Simulation summary

Ca2Ir2GaGe [P4mm]
functional: r²SCAN
a: 4.245 Å
lattice parameter c: 6.870 Å
density: 8.140 g/cm^3
⟨d_NN⟩: 2.683 Å
Ge–neighbour distance averaged over the 4 closest atoms: 2.494 Å

(010) σ-nickel pyrophosphate surface, slab thickness = 9.8 Å
functional: r²SCAN
remark: not the ground state
net magnetization: 0.36 μB/atom

TiTaNb₆ [Amm2], neutral H interstitial defect, supercell size: 32 atoms, reference: pure elements
functional: r²SCAN
formation energy: -0.52 eV

Al₈P₅As₃ [Pm]
functional: MACE-MPA-0 (machine-learned potential)
cell volume per atom: 21.6 Å³/atom

Ni2Si [P-62m], Al substituting for Si (11-fold site), 1 in 9
functional: BEEF-vdW
remark: doubtful: it includes the strain energy of another functional's geometry
ΔE_sub: 0.19 eV

MgZn₃STe₃ [Pm]
functional: GGA-PBEsol
cell volume per atom: 26.7 Å³/atom

W₃Se₄STe [Cm]
functional: rev-vdW-DF2
remark: doubtful
CBM effective mass: 0.50 m0

Zr2CdAu [P21/m]
functional: PET-OMat-S (machine-learned potential)
G_Hill: 38.06 GPa
isotropic Young's modulus in the Voigt–Reuss–Hill (VRH) scheme: 100.9 GPa
max. Γ phonon freq. (computed cell): 204.6 cm-1
ν_H: 0.326
polycrystalline longitudinal sound velocity: 3.915 km s⁻¹
transverse wave speed c_T in a polycrystalline solid: 1.989 km s⁻¹